According to DFT-HSE06, HfTa₃O₆ [R3̄] has a calculated smallest direct band-gap energy Eg,dir of 2.21 eV.
According to DFT-HSE06, AcSn₂IBr₆ [P2₁/m] has a calculated smallest direct band-gap energy Eg,dir of 3.27 eV.